the reaction CH2CCH* → CH2C* + CH* on Si/Ti-terminated C54-TiSi2(131) (axes a < b < c)
functional: harmonic transition-state theory on r2SCAN+rVV10//rev-vdW-DF2
remark: the same calculation in rev-vdW-DF2 missed its lab check on barriers; a much lower path may exist
log10 of the rate constant of the forward reaction in s⁻¹ at 200 °C: 0.3
log10 of the rate constant of the forward reaction in s⁻¹ at 300 °C: 2.6
log10 of the rate constant of the forward reaction in s⁻¹ at 400 °C: 4.2
log10 of the site-normalized backward rate constant in s⁻¹ at unit coverages, 300 °C: 1.9

splitting of surface-bound SiO into adsorbed oxygen and silicon atoms on Al-terminated RuAl(100)
functional: harmonic transition-state theory on RPBE//rev-vdW-DF2
log10 of the rate constant of the forward reaction in s⁻¹ at 200 °C: 2.4
log10 of the rate constant of the forward reaction in s⁻¹ at 300 °C: 4.3
log10 of the rate constant of the forward reaction in s⁻¹ at 400 °C: 5.6
log10 of the site-normalized backward rate constant in s⁻¹ at unit coverages, 300 °C: 3.7
log10 of the reaction probability per gas-surface collision at 300 °C: 0.0

reaction Ru(acac)* → Ru* + acac* on Ru/Si-terminated CsCl-type RuSi(110), acac: acetylacetonate
functional: harmonic transition-state theory on optB88-vdW//rev-vdW-DF2
remark: the same calculation in rev-vdW-DF2 missed its lab check on barriers
log10 of the rate constant of the forward reaction in s⁻¹ at 200 °C: 3.3
log10 of the rate constant of the forward reaction in s⁻¹ at 300 °C: 4.9
log10 of the rate constant of the forward reaction in s⁻¹ at 400 °C: 6.1
log10 of the site-normalized backward rate constant in s⁻¹ at unit coverages, 300 °C: 12.2

H2* + Br* → HBr* + H* on the aluminum-terminated (110) surface of Al3Ta
functional: harmonic transition-state theory on r2SCAN+rVV10//rev-vdW-DF2
remark: the same calculation in rev-vdW-DF2 missed its lab check on barriers
log10 of the forward rate coefficient in s⁻¹ per surface site at 200 °C, for unit coverages of the reactants: -6.1
log10 of the forward rate coefficient in s⁻¹ per surface site at 300 °C, for unit coverages of the reactants: -3.3
log10 of the forward rate coefficient in s⁻¹ per surface site at 400 °C, for unit coverages of the reactants: -1.3
log10 of the site-normalized backward rate constant in s⁻¹ at unit coverages, 300 °C: 12.4

transfer of CH3CH(CH2)CH3 from adsorbed Al(CH3CH(CH2)CH3)Br to the Al-terminated γ-TiAl(110) surface to leave adsorbed AlBr
functional: harmonic transition-state theory on r2SCAN+rVV10//rev-vdW-DF2
remark: the same calculation in rev-vdW-DF2 missed its lab check on barriers; the slab's lower magnetic state isn't used
log10 of the rate constant of the forward reaction in s⁻¹ at 200 °C: 7.9
log10 of the rate constant of the forward reaction in s⁻¹ at 300 °C: 8.7
log10 of the rate constant of the forward reaction in s⁻¹ at 400 °C: 9.2
log10 of the site-normalized backward rate constant in s⁻¹ at unit coverages, 300 °C: 12.0

reaction Co(CH3CH(CH2)CH3)Cl* → Co(CH3C(CH2)CH3)Cl* + H* on Al/Co-terminated CoAl(110)
functional: harmonic transition-state theory on optB88-vdW//rev-vdW-DF2
remark: the same calculation in rev-vdW-DF2 missed its lab check on barriers; the program warned about an electronic state; the barrier may be too low, as DFT didn't follow the whole path; the saddle is mainly another motion than the bond's breaking
log10 of the rate constant of the forward reaction in s⁻¹ at 200 °C: 10.2
log10 of the rate constant of the forward reaction in s⁻¹ at 300 °C: 10.7
log10 of the rate constant of the forward reaction in s⁻¹ at 400 °C: 11.1

bond scission in SiCl2I2* yielding SiClI2* + Cl* on hexagonal MoSi2(10-11) terminated by Si atoms
functional: harmonic transition-state theory on r2SCAN+rVV10//rev-vdW-DF2
remark: the same calculation in rev-vdW-DF2 missed its lab check on barriers; an earlier saddle may be higher
log10 of the rate constant of the forward reaction in s⁻¹ at 200 °C: 7.9
log10 of the rate constant of the forward reaction in s⁻¹ at 300 °C: 8.8
log10 of the rate constant of the forward reaction in s⁻¹ at 400 °C: 9.5
log10 of the reaction probability per gas-surface collision at 300 °C: -3.2

cyclo[CH(SiCl3)CHCHCHCH]* -> (Cp)* + SiCl3* on Si-terminated CoSi2(111)
functional: harmonic transition-state theory on RPBE//rev-vdW-DF2
remark: the reactant is unbound in this method, so this means little
log10 of the rate constant of the forward reaction in s⁻¹ at 200 °C: -6.8
log10 of the rate constant of the forward reaction in s⁻¹ at 300 °C: -3.6
log10 of the rate constant of the forward reaction in s⁻¹ at 400 °C: -1.4

the reaction Al(acac)I2* → AlI2* + acac* on Al/Sc-terminated Al3Sc(111), acac: acetylacetonate
functional: harmonic transition-state theory on RPBE//rev-vdW-DF2
log10 of the rate constant of the forward reaction in s⁻¹ at 200 °C: 8.5
log10 of the rate constant of the forward reaction in s⁻¹ at 300 °C: 9.4
log10 of the rate constant of the forward reaction in s⁻¹ at 400 °C: 10.1
log10 of the site-normalized backward rate constant in s⁻¹ at unit coverages, 300 °C: 7.9
log10 of the reaction probability per gas-surface collision at 300 °C: -9.7

surface step Ir(CH2CHCH2)(CO)3* + O* → Ir(CH2CCH2)(CO)3* + OH* on the (211) face of iridium
functional: harmonic transition-state theory on rev-vdW-DF2
remark: this method missed its lab check on barriers; the barrier may be far too high, as the path may not begin at the reactant's lowest pose; probably too high; only an estimate, as no saddle converged
log10 of the forward rate coefficient in s⁻¹ per surface site at 200 °C, for unit coverages of the reactants: 8.0
log10 of the forward rate coefficient in s⁻¹ per surface site at 300 °C, for unit coverages of the reactants: 9.1
log10 of the forward rate coefficient in s⁻¹ per surface site at 400 °C, for unit coverages of the reactants: 9.9
log10 of the site-normalized backward rate constant in s⁻¹ at unit coverages, 300 °C: 1.6

dissociation of adsorbed IrCl2 into adsorbed IrCl and an adsorbed Cl atom on Si-terminated IrSi(011) (axes b < a < c)
functional: harmonic transition-state theory on rev-vdW-DF2
remark: this method missed its lab check on barriers; the saddle has no imaginary mode on a rigid slab
log10 of the rate constant of the forward reaction in s⁻¹ at 200 °C: 12.3
log10 of the rate constant of the forward reaction in s⁻¹ at 300 °C: 12.4
log10 of the rate constant of the forward reaction in s⁻¹ at 400 °C: 12.4
log10 of the site-normalized backward rate constant in s⁻¹ at unit coverages, 300 °C: 7.4

loss of one H atom from adsorbed CH3CCHCCH2 to the Ni/Si-terminated NiSi(111) surface, leaving CH3CCHCCH* and H*
functional: harmonic transition-state theory on r2SCAN+rVV10//rev-vdW-DF2
remark: the same calculation in rev-vdW-DF2 missed its lab check on barriers
log10 of the rate constant of the forward reaction in s⁻¹ at 200 °C: 4.1
log10 of the rate constant of the forward reaction in s⁻¹ at 300 °C: 5.8
log10 of the rate constant of the forward reaction in s⁻¹ at 400 °C: 7.0
log10 of the site-normalized backward rate constant in s⁻¹ at unit coverages, 300 °C: 1.4

the reaction cyclo[CCCHCHCH]* → CCHCHCHC* on Mo(110) precovered with 10.7 O per nm², 1.12 nm² cell
functional: harmonic transition-state theory on r2SCAN+rVV10//rev-vdW-DF2
remark: the same calculation in rev-vdW-DF2 missed its lab check on clean surfaces' barriers; the layer has a lower arrangement that the search missed; the barrier may be far too high, as the path may not begin at the reactant's lowest pose; the layer rearranges into a higher form than its reference, and a lower one may exist
log10 of the rate constant of the forward reaction in s⁻¹ at 200 °C: 2.0
log10 of the rate constant of the forward reaction in s⁻¹ at 300 °C: 4.0
log10 of the rate constant of the forward reaction in s⁻¹ at 400 °C: 5.3

surface reaction CH2C(CH2)CH2O_ads → CH2C(CH2)CHO_ads + H_ads on single-crystal Ru(10-11)
functional: harmonic transition-state theory on RPBE//rev-vdW-DF2
remark: the saddle is mainly another motion than the bond's breaking
log10 of the rate constant of the forward reaction in s⁻¹ at 200 °C: 9.5
log10 of the rate constant of the forward reaction in s⁻¹ at 300 °C: 10.1
log10 of the rate constant of the forward reaction in s⁻¹ at 400 °C: 10.5
log10 of the site-normalized backward rate constant in s⁻¹ at unit coverages, 300 °C: 4.7

loss of one H atom from adsorbed CH3CH(CH3)CH3 to the Al/Rh-terminated RhAl(110) surface, leaving CH3CH(CH2)CH3* and H*
functional: harmonic transition-state theory on RPBE//rev-vdW-DF2
remark: the reactant is unbound in this method, so this means little
log10 of the rate constant of the forward reaction in s⁻¹ at 200 °C: 2.5
log10 of the rate constant of the forward reaction in s⁻¹ at 300 °C: 4.2
log10 of the rate constant of the forward reaction in s⁻¹ at 400 °C: 5.5

OH* → H* + O* on the Si-terminated PtSi(011) surface (b < a < c setting)
functional: harmonic transition-state theory on optB88-vdW//rev-vdW-DF2
remark: the same calculation in rev-vdW-DF2 missed its lab check on barriers
log10 of the rate constant of the forward reaction in s⁻¹ at 200 °C: -2.9
log10 of the rate constant of the forward reaction in s⁻¹ at 300 °C: -0.3
log10 of the rate constant of the forward reaction in s⁻¹ at 400 °C: 1.6

reaction Rh(Me-amd)(CO)2* → Rh(CO)2* + Me-amd* on Rh(111), Me-amd: N,N'-dimethylacetamidinate
functional: harmonic transition-state theory on RPBE//rev-vdW-DF2
log10 of the rate constant of the forward reaction in s⁻¹ at 200 °C: 8.5
log10 of the rate constant of the forward reaction in s⁻¹ at 300 °C: 9.2
log10 of the rate constant of the forward reaction in s⁻¹ at 400 °C: 9.6
log10 of the site-normalized backward rate constant in s⁻¹ at unit coverages, 300 °C: 6.2
log10 of the reaction probability per gas-surface collision at 300 °C: -2.9

Ta(NH3)F5(ads) → Ta(NH3)F4(ads) + F(ads) on ε-TaN(10-11) (N termination)
functional: harmonic transition-state theory on optB88-vdW//rev-vdW-DF2
remark: the same calculation in rev-vdW-DF2 missed its lab check on barriers
log10 of the rate constant of the forward reaction in s⁻¹ at 200 °C: 10.3
log10 of the rate constant of the forward reaction in s⁻¹ at 300 °C: 10.8
log10 of the rate constant of the forward reaction in s⁻¹ at 400 °C: 11.1
log10 of the site-normalized backward rate constant in s⁻¹ at unit coverages, 300 °C: 1.3

surface reaction CH3N(CH3)CHC_ads → N(CH3)2_ads + CHC_ads at the Al/Ni-terminated (110) surface of NiAl
functional: harmonic transition-state theory on optB88-vdW//rev-vdW-DF2
remark: the same calculation in rev-vdW-DF2 missed its lab check on barriers
log10 of the rate constant of the forward reaction in s⁻¹ at 200 °C: 3.3
log10 of the rate constant of the forward reaction in s⁻¹ at 300 °C: 5.2
log10 of the rate constant of the forward reaction in s⁻¹ at 400 °C: 6.6
log10 of the site-normalized backward rate constant in s⁻¹ at unit coverages, 300 °C: 7.5

CH3N(CH3)CH2CHN(CH2)CH3_ads → CH3N(CH3)CH2CN(CH2)CH3_ads + H_ads on silicon-terminated NiSi2(111)
functional: harmonic transition-state theory on r2SCAN+rVV10//rev-vdW-DF2
remark: the same calculation in rev-vdW-DF2 missed its lab check on barriers
log10 of the rate constant of the forward reaction in s⁻¹ at 200 °C: 3.5
log10 of the rate constant of the forward reaction in s⁻¹ at 300 °C: 5.0
log10 of the rate constant of the forward reaction in s⁻¹ at 400 °C: 6.1
log10 of the site-normalized backward rate constant in s⁻¹ at unit coverages, 300 °C: 1.6

SiI* + H* → HI* + Si* on an Co/Si-terminated CoSi(100) slab
functional: harmonic transition-state theory on r2SCAN+rVV10//rev-vdW-DF2
remark: the same calculation in rev-vdW-DF2 missed its lab check on barriers; the saddle is mainly another motion than the bond's breaking; the slab's lower magnetic state isn't used
log10 of the forward rate coefficient in s⁻¹ per surface site at 200 °C, for unit coverages of the reactants: 0.4
log10 of the forward rate coefficient in s⁻¹ per surface site at 300 °C, for unit coverages of the reactants: 2.9
log10 of the forward rate coefficient in s⁻¹ per surface site at 400 °C, for unit coverages of the reactants: 4.5
log10 of the site-normalized backward rate constant in s⁻¹ at unit coverages, 300 °C: 13.1

reaction Nb(N(CH3)2)5* → Nb(CH3NCH2)(N(CH3)2)4* + H* on Si-terminated NbSi2(10-12)
functional: harmonic transition-state theory on optB88-vdW//rev-vdW-DF2
remark: the same calculation in rev-vdW-DF2 missed its lab check on barriers
log10 of the rate constant of the forward reaction in s⁻¹ at 200 °C: 10.9
log10 of the rate constant of the forward reaction in s⁻¹ at 300 °C: 11.4
log10 of the rate constant of the forward reaction in s⁻¹ at 400 °C: 11.8
log10 of the site-normalized backward rate constant in s⁻¹ at unit coverages, 300 °C: 8.9
log10 of the reaction probability per gas-surface collision at 300 °C: 0.0

the reaction CHCC* → CCC* + H* on Si-terminated ZrSi2(021) (axes c < a < b)
functional: harmonic transition-state theory on optB88-vdW//rev-vdW-DF2
remark: the same calculation in rev-vdW-DF2 missed its lab check on barriers
log10 of the rate constant of the forward reaction in s⁻¹ at 200 °C: -1.1
log10 of the rate constant of the forward reaction in s⁻¹ at 300 °C: 1.4
log10 of the rate constant of the forward reaction in s⁻¹ at 400 °C: 3.2
log10 of the site-normalized backward rate constant in s⁻¹ at unit coverages, 300 °C: 4.1

SiClN(CH3)2* → N(CH3)2* + SiCl* on Si-terminated TaSi2(10-12)
functional: harmonic transition-state theory on RPBE//rev-vdW-DF2
log10 of the rate constant of the forward reaction in s⁻¹ at 200 °C: 10.2
log10 of the rate constant of the forward reaction in s⁻¹ at 300 °C: 10.7
log10 of the rate constant of the forward reaction in s⁻¹ at 400 °C: 11.1
log10 of the site-normalized backward rate constant in s⁻¹ at unit coverages, 300 °C: 8.5

the reaction CoF* → Co* + F* on Co(0001)
functional: harmonic transition-state theory on r2SCAN+rVV10//rev-vdW-DF2
remark: the same calculation in rev-vdW-DF2 missed its lab check on barriers
log10 of the rate constant of the forward reaction in s⁻¹ at 200 °C: 6.8
log10 of the rate constant of the forward reaction in s⁻¹ at 300 °C: 7.7
log10 of the rate constant of the forward reaction in s⁻¹ at 400 °C: 8.4
log10 of the site-normalized backward rate constant in s⁻¹ at unit coverages, 300 °C: 9.9

CH3C(C)O_ad → CH3CC_ad + O_ad on RhSi(011) (MnP-type, Si-terminated, axes b < a < c)
functional: harmonic transition-state theory on r2SCAN+rVV10//rev-vdW-DF2
remark: the same calculation in rev-vdW-DF2 missed its lab check on barriers
log10 of the rate constant of the forward reaction in s⁻¹ at 200 °C: -3.4
log10 of the rate constant of the forward reaction in s⁻¹ at 300 °C: -0.4
log10 of the rate constant of the forward reaction in s⁻¹ at 400 °C: 1.8
log10 of the site-normalized backward rate constant in s⁻¹ at unit coverages, 300 °C: 5.5

the reaction CH2C* → CH2* + C* on N/Ti-terminated TiN(100)
functional: harmonic transition-state theory on r2SCAN+rVV10//rev-vdW-DF2
remark: the same calculation in rev-vdW-DF2 missed its lab check on barriers; the surface itself rearranges; only an estimate, as no saddle converged
log10 of the rate constant of the forward reaction in s⁻¹ at 200 °C: -5.0
log10 of the rate constant of the forward reaction in s⁻¹ at 300 °C: -1.6
log10 of the rate constant of the forward reaction in s⁻¹ at 400 °C: 0.8
log10 of the site-normalized backward rate constant in s⁻¹ at unit coverages, 300 °C: 13.1

CHNH_ads → CNH_ads + H_ads on silicon-terminated Mo3Si(110)
functional: harmonic transition-state theory on r2SCAN+rVV10//rev-vdW-DF2
remark: the same calculation in rev-vdW-DF2 missed its lab check on barriers
log10 of the rate constant of the forward reaction in s⁻¹ at 200 °C: 1.9
log10 of the rate constant of the forward reaction in s⁻¹ at 300 °C: 3.9
log10 of the rate constant of the forward reaction in s⁻¹ at 400 °C: 5.4
log10 of the site-normalized backward rate constant in s⁻¹ at unit coverages, 300 °C: 7.6

AlBrCl2(ads) → AlCl2(ads) + Br(ads) on Al-terminated Al3Ti(110)
functional: harmonic transition-state theory on RPBE//rev-vdW-DF2
log10 of the rate constant of the forward reaction in s⁻¹ at 200 °C: 11.0
log10 of the rate constant of the forward reaction in s⁻¹ at 300 °C: 11.3
log10 of the rate constant of the forward reaction in s⁻¹ at 400 °C: 11.5
log10 of the site-normalized backward rate constant in s⁻¹ at unit coverages, 300 °C: 11.0
log10 of the reaction probability per gas-surface collision at 300 °C: 0.0

reaction Al(CH3CH(CH2)CH3)(EtCp)* → Al(CH3CH(CH2)CH3)* + (EtCp)* on Al/Ir-terminated IrAl(110)
functional: harmonic transition-state theory on r2SCAN+rVV10//rev-vdW-DF2
remark: the same calculation in rev-vdW-DF2 missed its lab check on barriers
log10 of the rate constant of the forward reaction in s⁻¹ at 200 °C: 9.6
log10 of the rate constant of the forward reaction in s⁻¹ at 300 °C: 10.2
log10 of the rate constant of the forward reaction in s⁻¹ at 400 °C: 10.7
log10 of the site-normalized backward rate constant in s⁻¹ at unit coverages, 300 °C: 10.2

Langmuir–Hinshelwood reaction between Mo(NH)Cl3* and H* giving Mo(NH)Cl2* and HCl* on Mo/N-terminated beta-Mo2N(001)
functional: harmonic transition-state theory on optB88-vdW//rev-vdW-DF2
remark: the same calculation in rev-vdW-DF2 missed its lab check on barriers; the program warned about an electronic state; the saddle is mainly another motion than the bond's breaking
log10 of the forward rate coefficient in s⁻¹ per surface site at 200 °C, for unit coverages of the reactants: -14.3
log10 of the forward rate coefficient in s⁻¹ per surface site at 300 °C, for unit coverages of the reactants: -9.2
log10 of the forward rate coefficient in s⁻¹ per surface site at 400 °C, for unit coverages of the reactants: -5.7
log10 of the site-normalized backward rate constant in s⁻¹ at unit coverages, 300 °C: 7.7

breakdown of CNH already adsorbed on copper (111) into NH* and adsorbed C
functional: harmonic transition-state theory on rev-vdW-DF2
remark: this method missed its lab check on barriers
log10 of the rate constant of the forward reaction in s⁻¹ at 200 °C: -16.7
log10 of the rate constant of the forward reaction in s⁻¹ at 300 °C: -11.9
log10 of the rate constant of the forward reaction in s⁻¹ at 400 °C: -8.4
log10 of the site-normalized backward rate constant in s⁻¹ at unit coverages, 300 °C: 6.7